Simulation summary

A surface Ti atom (bonded to 5 N, and to C of the adsorbate; 0.1 Å above the adsorbate-free surface's top heavy atom; one of 2 alike) beside intact adsorbed C2H2 on clean TiN(100) (0.86 nm⁻² coverage) was studied in r²SCAN+rVV10, where its shortest Ti-N bond distance equals 2.11 Å, its largest bond length d(Ti–N) equals 2.26 Å and its distance from surface Ti to the bonded C atom of the adsorbate equals 2.16 Å.
A pair made of N at a substitutional site and Si at a substitutional site (N(Ge)–Si(Ge)) in diamond-cubic germanium (lowest-energy structure taken separately for each charge) was studied in HSE06 hybrid DFT, where its defect relaxation volume in charge state +1 at EF = E_VBM equals -29.6 Å^3, its charge-state +1 relaxation volume, Fermi level pinned to the conduction band edge equals -21.4 Å^3, its change in formation energy per unit tensile biaxial strain in the (001) plane for charge state +1 with the Fermi level at the valence band maximum equals 174 meV/%, its strain derivative of the defect formation energy for uniaxial stress along [110] (tensile strain positive), charge state +1, EF at the VBM, minimum over defect orientations equals 79 meV/% and its max. dE_f/dε over orientations (uniaxial stress ∥ [110], tensile ε > 0, q = +1, EF = E_VBM) equals 91 meV/%.
Within r²SCAN+rVV10 with HSE06 band edges, Sb-site Hf (Hf(Sb)) in antimonselite (antimony selenide) (Wyckoff 4c, CN = 5 (Se), d_avg = 2.84 Å, growth conditions minimizing the formation energy, with μ_Hf − μ_Hf(element) = -3.67 eV and μ_Sb − μ_Sb(element) = 0 eV) (remark: not checked against measurements) is found to have a charge-state +1 formation energy (EF at the VB maximum) of 0.06 eV, a charge-state -1 formation energy (EF at the VB maximum) of 2.46 eV and a formation energy with the Fermi level at midgap of 0.76 eV.
Within r²SCAN+rVV10, a bilayer of GaSe-type Ga2SSe (S-Ga-Ga-Se from the bottom) with its upper layer shifted 5/12 of the cell's long diagonal from AbbA AccA stacking (sites lettered from the bottom, anions in capitals, AbbA BaaB is at 1/3) (remark: not checked against measurements) is found to have a ΔE w.r.t. AbbA BaaB stacking of 7.49 meV per unit cell, an interlayer spacing d (between the facing atomic planes) of 3.330 Å and an electrostatic potential step Δφ across the slab (vacuum above minus below) of 426.1 mV.
polar orthorhombic (Pca21) ZrO2 with La on 12.5% of the cation sites and Mo on 6.25% of the cation sites (stress-free, one quasi-random Zr26La4Mo2O64 cell, uniform polarization reversal through the tetragonal structure) was studied in r²SCAN+rVV10 (remark: not checked against measurements; the tetragonal structure is distorted), where its end-point energy difference of the switching path (final minus initial) at fixed dopant arrangement equals -9.3 meV per formula unit and its Ps = ΔP/2 along the c axis equals 39.1 μC/cm².
Zn₂SnO₄ (P₄₁₂₂) doped with 3.1×10^21 cm^-3 Ce on Zn sites (12.5% substitution) (periodically repeated neutral dopants, site with 4 O neighbors, r2SCAN lattice constants of the pristine host, no SOC) was studied in LAK on r²SCAN geometries (remark: not checked against measurements), where its mean energy of the minority-spin Ce f level in the conduction band (above the valence band edge) equals 5.93 eV, its bottom of the minority-spin Ce f level in the conduction band (above the valence band edge) equals 5.28 eV, its top of the minority-spin Ce f level in the conduction band (above the valence band edge) equals 7.43 eV, its filling of the minority-spin Ce f level in the conduction band equals 0.0 % and its share on Ce of the minority-spin Ce f level in the conduction band equals 76 %.
Within r²SCAN-D4//ωB97X-D3(BJ), the gas-phase ion-pair formation e⁻ + As(NHMe)3 → As(NHMe)2⁻ + NHMe⁺ (rearranged) + e⁻ (remark: not checked against measurements) is found to have a thermodynamic threshold energy at 0 K of 7.99 eV.
Within HSE06 hybrid DFT, Si-site Ga (Ga(Si)) in hafnon (hafnium silicate) (remark: this charge state isn't settled) is found to have a shortest Ga–O separation, defect charge +1 of 1.73 Å and a Ga off-site displacement, q = +1 of 0.28 Å.
Within r²SCAN+rVV10, magnesium and molybdenum co-doped tetragonal-phase ZrO₂ (P42/nmc), at 6.25% and 6.25% of cation sites, respectively (stress-free, Zr₂₈Mg₂Mo₂O₆₄ SQS supercell, one configuration) (remark: not checked against measurements; the tetragonal cell is distorted, and is tetragonal only on average; the cell is held, and may deform if free) is found to have an ε∞ (mean) of 5.10.
Within r2SCAN meta-GGA, an O atom (bonded to 2 In and 1 Ga; to 3 In and 1 Ga without the defect; 2.47 Å from the defect) at interstitial H (charge -1; as a hydroxyl; nearest metals Ga at 2.3 Å, In at 2.4 Å, In at 2.5 Å, In at 2.7 Å and In at 2.8 Å) in amorphous In-Ga-O with In:Ga = 2:1 (remark: such values missed their lab check; a learned potential made the glass; it may ionize in a larger cell; metals trap two of the electrons, and in HSE06 such forms are almost never as stable as charge +1) is found to have an oxygen-17 quadrupolar coupling C_Q of 3.54 MHz and an EFG tensor asymmetry of 0.73.
Within PBEsol on r²SCAN geometries, Si-site Pd (Pd(Si)) in cubic NiSi₂ (nickel disilicide) (space group No. 225) (remark: not checked against measurements; may not be converged with the cell's size) is found to have a heat of solution of palladium (references: bulk Pd and bulk Si) of -0.91 eV.
the reaction Hf(HN(CH3)2)CpN* → HfCpN* + HN(CH3)2* on Hf/N-terminated HfN(100) was studied in RPBE//rev-vdW-DF2 (remark: this method puts whole depositions too far uphill), where its ΔE of reaction with adsorbates at infinite separation equals -0.19 eV.
Within BEEF-vdW on rescaled rev-vdW-DF2 geometries, Ag substituting for one Ti atom in the outermost layer of the Si/Ti-terminated C54-TiSi₂(131) surface (cell edges a₀ < b₀ < c₀) (remark: the same calculation in rev-vdW-DF2 missed its lab check on pure metals) is found to have an E_sub (Ag replacing Ti, solid Ag and Ti as references) of 1.14 eV and a seg. energy (ref. like site at depth 4.6 Å, negative favors this site) of -2.07 eV.
One Ne atom in HfAl₂O₅ with an amorphous structure was studied in r²SCAN on r²SCAN+rVV10 geometries (remark: not checked against measurements; a learned potential made the glass; in some cells the top is approximate, as no saddle converged, or what the saddle joins is unconfirmed, or the barrier is only a lower bound for its path), where its median Ea for permeation (highest transition state on the easiest route through the glass vs. the free gas, n = 5 cells) equals 2.99 eV and its median of ETS − E_min for diffusion over 5 cells (TS: highest point of the easiest path through the glass, min: lowest-energy site) equals 2.36 eV.
Within r2SCAN meta-GGA, F bound to the C vacancy in hexagonal MoC (molybdenum monocarbide) (space group No. 187) (fluorine with 6 Mo and 8 C in its coordination shell) (remark: not checked against measurements) is found to have an Eb of interstitial F to the vacancy (no ZPE, Eb > 0 for attraction) of 4.81 eV and a ZPE-corrected binding energy of interstitial fluorine to the vacancy (positive for attraction) of 4.86 eV.
Within ωB97M-V//ωB97X-D3(BJ), the reactant complex of the gas-phase oxidative addition Rh(CH2CHCH2)(CO) + SiH2Cl2 → Rh(CH2CHCH2)(SiH2Cl)Cl(CO) (singlet) (remark: not checked against measurements) is found to have a ΔH(298 K) relative to separated reactants of -141.3 kJ mol⁻¹.
Within PBEsol ΔSCF on r²SCAN+rVV10 geometries, a surface Ga atom (bonded to 5 O, and to O of the adsorbate; 1.8 Å below the adsorbate-free surface's top heavy atom) beside the adsorbed product of the step O-GaMe2* + N2O → O-GaMe(OMe)* + N2 (earlier: GaMe3 binds at O-H and loses Me as CH4) on hydroxylated β-Ga₂O₃(010) at a terminal OH coverage of 5.8 nm⁻² and a bridging OH coverage of 5.8 nm⁻² (0.73 nm⁻² coverage) (remark: its lab check passed, but had no case like this; the product may have lower forms) is found to have a Ga 2p3/2 relative binding energy (substrate line set to zero) of -0.14 eV.
A surface Hf atom (bonded to 6 O, and to Cl of the adsorbate; 1.8 Å below the adsorbate-free surface's top heavy atom; one of 2 alike) beside intact adsorbed InCl3 on hydroxylated monoclinic HfO₂ (1̄11) facet with 2.3 terminal OH and 2.3 μ-OH groups per nm² (0.76 nm⁻² coverage) was studied in r²SCAN ΔSCF on r²SCAN+rVV10 geometries (remark: its lab check passed, but had no case like this; less sure for a transition metal in a compound), where its Hf 4f7/2 relative binding energy (substrate line set to zero) equals 0.10 eV, its initial-state part of BE(Hf 4f7/2) − BE(substrate Hf 4f7/2) equals 0.07 eV and its Hf 4f7/2 final-state shift vs. the substrate line equals 0.03 eV.
Within r²SCAN on HSE06 geometries, Zn on Hf's site in HfZrO4 (space group Pc) (polar orthorhombic phase, Hf and Zr in alternate (001) planes, charge -1, spin 1/2, about C1 symmetry, nucleus: Zn with 6 O at 2.09 to 2.26 Å, part of the defect, 2.09 Å from the atom with the most spin) (remark: this charge is never the stable one; the sign means little, as η is near 1) is found to have a ⁶⁷Zn quadrupolar coupling constant CQ of -9.64 MHz.
a Ge-centred dangling bond with Si₂Ge back-bonds near the SiO₂/Si₀.₇₅Ge₀.₂₅(001) interface with Si₀.₇₅Ge₀.₂₅ at its own relaxed lattice constant (1.4 Å into the Si0.75Ge0.25 from interface 1, total charge 0, reaction: Ge• + H2O → Ge-OH + H) was studied in LC-ωPBE (remark: one path at one site in one model; the bonds that change differ from those named; the released atom ends up bonded, not free; more than one step, with one saddle converged; not checked against measurements), where its transition-state energy relative to the isolated neutral dangling bond and gas-phase H₂O equals 2.20 eV.
on-surface decomposition of Mo(N(CH₃)₂)4* to Mo(N(CH₃)₂)3* and N(CH₃)₂* on Mo(321) with an O coverage of 13.2 per nm² (slab area 1.67 × 10⁻¹⁴ cm² per cell) was studied in r²SCAN+rVV10//rev-vdW-DF2 (remark: the same calculation in rev-vdW-DF2 missed its lab check on clean surfaces' barriers; the layer has a lower arrangement that the search missed), where its Ea from the adsorbed reactant equals 0.06 eV and its Ea,app (from the gas-phase reactant) equals -4.87 eV.
The recoil ejection of SiF(OH) from the surface of non-crystalline SiO₂ with free OH, rearranged, then with added HF at an areal density of 0.7 nm⁻² (single trajectory, 18.65 eV kick to the whole SiF(OH) group along the outward normal (2 Si-O surface bonds, Si 1.39 Å below the topmost atom), 1.45 nm² cell at 0 K, fragment taken as the kicked atoms with the ligands they carried, less any lost on the way) was studied in r²SCAN molecular dynamics (remark: a learned potential made the glass), where its restoring (binding) force on the ejecting fragment at 7.19 fs equals 7.58 eV/Å, its restoring (binding) force on the ejecting fragment at 15.5 fs equals 9.12 eV/Å, its restoring (binding) force on the ejecting fragment at 23.93 fs equals 8.89 eV/Å, its restoring (binding) force on the ejecting fragment at 36.54 fs equals 8.51 eV/Å, its restoring (binding) force on the ejecting fragment at 61.71 fs equals -0.21 eV/Å and its restoring (binding) force on the ejecting fragment at 103.71 fs equals 0.86 eV/Å.
Within r²SCAN + a wind-force scattering model, the jump of one matrix nickel atom into an adjacent vacant nickel site in cubic Ni₃Si (trinickel silicide) (space group No. 221) (hop length 2.45 Å, hop vector (0.5, 0, 0.5) in units of the lattice vectors a, b, c) (remark: this method missed its lab check; may be far off, as the crystal has few carriers; rough, as the atom's moment jumps along the path; rough, as its electronic state may switch along the path; not relaxed in its magnetic state; the calculated sign isn't robust; its sign is often wrong in transition metals) is found to have a wind effective charge–resistivity product K for current along the hop direction (negative if the atom is pushed with the electrons) of -27 μΩ cm.
Within HISS, Zn replacing In, plus added H, near the interface of an amorphous HfO₂ layer on amorphous In₂O₃ (within non-crystalline In₂O₃, 3.1 Å from interface no. 1) (remark: one site in one model; shallow levels aren't counted; its depth differs with its charge) is found to have an equilibrium charge state for EF = E_VBM of a-In₂O₃ of 2 e and a q at EF = E_CBM of amorphous In₂O₃ of 0.00 e.
Within HSE06 on r²SCAN+rVV10 geometries, a bilayer of H-MoSeTe (Se-Mo-Te from the bottom) in AbA BcB stacking (site letters run upward through the stack, cations lowercase and anions uppercase) (remark: not checked against measurements) is found to have a calculated band-gap energy of 1.08 eV.
the (10-10) surface of hexagonal (P-3m1) La2O3 (with water at a chemical potential of -1.0 eV from a free molecule's energy at 0 K, lowest termination found) was studied in r²SCAN+rVV10 (remark: not checked against measurements), where its H2O coverage equals 10.5 H2O per nm².
Within DFT-LDA, monolayer CuYP₂S₆ in the CuInP₂S₆ structure (in a form with the mobile ion in the middle plane, moved towards the other metal, on the polar form's lattice) (remark: not checked against measurements) is found to have an energy difference from the polar phase of 109.69 meV per 10-atom cell.
Cd-site Cu (Cu(Cd)) in cubic ordered Mg₀.₇₅Cd₀.₂₅Te (space group No. 215) (alloy with ordered site occupancies) was studied in HSE06 hybrid DFT, where its shortest Cu–Te separation, defect charge +1 equals 2.57 Å, its Cu off-site displacement, q = +1 equals 0.12 Å, its shortest Cu–Te separation, defect charge 0 equals 2.63 Å, its Cu off-site displacement, q = 0 equals 0.01 Å, its shortest Cu–Te separation, defect charge -1 equals 2.64 Å and its Cu off-site displacement, q = -1 equals 0.01 Å.
(Al,Y):HfO₂, tetragonal P42/nmc, 3.12% Al plus 3.12% Y cation-site substitution with compensating vacancies on 1.56% of O sites (stress-free, Hf₃₀AlYO₆₃ SQS supercell, one configuration) was studied in r²SCAN+rVV10 (remark: not checked against measurements; the tetragonal cell is distorted, and is tetragonal only on average), where its shortest lattice parameter of the pseudocubic cell equals 5.064 Å, its length of the middle pseudocubic axis equals 5.074 Å and its longest pseudocubic axis equals 5.179 Å.
Al-site Co (Co(Al)) in cubic ordered In₀.₂₅Al₀.₇₅As (space group No. 215) (alloy with ordered site occupancies) was studied in r²SCAN with HSE06 band edges (remark: this method missed its lab check on levels), where its zero-phonon line (ZPL) for electron capture at q = 0 equals 1.61 eV, its relaxation energy for electron capture in charge state 0 equals 0.21 eV, its average phonon energy for electron capture in charge state 0 equals 27 meV, its lower bound on the Huang–Rhys factor S for electron capture in charge state 0 equals 7.9, its classical barrier for electron capture by multiphonon emission at a center of charge 0 equals 2.30 eV and its PL band width W(300 K) for electron capture by the 0 state equals 0.26 eV.
Within RPBE on rescaled PBEsol geometries, the open ledge with line direction [112̄] on the (111)-oriented surface of CoSi₂ (cobalt disilicide) (Fm-3m fluorite type, unreconstructed surface, step height of one layer) (remark: the same calculation in r2SCAN+rVV10 missed its lab check) is found to have a step energy ratio β/β_B (per unit length, B = close-packed step with a triangular microfacet) of 1.34 and a step formation energy β per unit length extrapolated to infinite terrace width from 5.6–13.1 Å wide terraces of 179.4 meV/Å.
Diffusion of interstitial Cl in hexagonal TaN (tantalum nitride) (space group No. 187) (Cl on the N site with that N atom displaced, slowest direction, in the (001) plane) was studied in RPBE + harmonic transition-state theory on rescaled r²SCAN geometries and vibrations (remark: not checked against measurements; the small cell strains the interstitial, raising its energy; the small cell strains the saddle, raising its energy; a lower path may have been missed; most of the impurity would be trapped at vacancies, so a measured diffusivity would be lower; reaching this path from the most stable site may cost more), where its base-10 logarithm of the diffusivity D (m²/s) at 100 °C equals -63.3, its base-10 logarithm of the diffusivity D (m²/s) at 400 °C equals -38.0, its base-10 logarithm of the diffusivity D (m²/s) at 800 °C equals -26.3, its diffusion Ea (local Arrhenius slope, 400 °C) equals 4.20 eV and its base-10 logarithm of the Arrhenius prefactor for diffusion in m²/s at 400 °C equals -6.6.